Calculated properties

the ScAl2Si (100) surface [I-4m2, #119] (5.8 Å slab) was studied in HISS, where its computed band-gap energy equals 0.00 eV.
Within HSE06, the HfNbSn (001) surface [I4/mmm, #139] (22.7 Å slab) (remark: doubtful: it includes the strain energy of another functional's geometry) is found to have a surface energy per unit area of 1.26 J/m^2.
YSc2CuAl3Ge2 [Amm2, #38] was studied in r2SCAN, where its atomic volume equals 18.0 Å³/atom.
the VGaO3 (110) surface [Cmcm, #63] (9.0 Å slab) was studied in PBEsol (remark: not the ground state), where its work function φ equals 4.62 eV.
Within r2SCAN+D3(BJ)-ATM+SOC, the FrCuAs (010) surface [C2/m, #12] (6.2 Å slab) is found to have a computed band-gap energy of 0.15 eV.
the HfTiMoNi (110) surface [F-43m, #216] (6.6 Å slab) was studied in PBEsol, where its surface energy per unit area equals 2.38 J/m^2.
the FeCo3 (100) surface [I4/mmm, #139] (3.5 Å slab) was studied in PBEsol+DMFT, where its largest persistent d-electron local moment in the paramagnet equals 2.620 μB and its largest unscreened (instantaneous) d-shell local moment equals 2.812 μB.
A (001) film of Cr2TeO6 (about 9 Å thick, with Se for the outermost O) was studied in r2SCAN, where its net magnetic moment μ equals 0.73 μB per atom.
the TiVInC (11-20) surface [P63mc, #186] (7.6 Å slab) was studied in r2SCAN+rVV10, where its surface energy per unit area equals 2.51 J/m^2.
Within r2SCAN, Ba3Y4O9 [R3, #146] is found to have an atomic volume of 17.1 Å³/atom.
Within HSE06+D3(BJ), Se substituting for S (site 3 of 4) in HfZr2TaS8 [C2/m] (1 in 16) is found to have a density of electronic states g(E) within roughly 0.4 eV on either side of the Fermi level of 0.214 states/eV per atom.
Within AM05, the Zr2NiZn3 (10-10) surface [P63/mmc, #194] (13.2 Å slab) is found to have a density of electronic states g(E) within roughly 0.2 eV on either side of the Fermi level of 1.002 states/eV per atom.
Zn substituting for Ga in La2GaN3 [C2/c] (1 in 4) was studied in PBEsol, where its computed width of the largest electronic gap close to EF equals 1.711 eV and its computed energy gap between occupied and unoccupied states equals 0.000 eV.
Within r2SCAN+D3(BJ), Sc6In2O [Fm-3m, #225] is found to have an E_f of -1.08 eV atom⁻¹.
A (110) film of Sc2PdCu2 (about 12 Å thick (on the ordered crystal's own axes)) was studied in r2SCAN, where its work function φ equals 3.79 eV.
Within r2SCAN+D3(BJ), a two-dimensional (2D) nanosheet of YSiTe3 [P-31m, #162] (2-layer slab) is found to have an ionization energy of 5.92 eV.